Compound  Space group  Theory  Volume per atom [Å3/atom]
BaSn3O4  P-62c  r²SCAN  19.5